## monoclinic Mg2Ni (C2/m), P = 20 GPa
EAM (force field) results
H − H(P6222): 575.9 meV/atom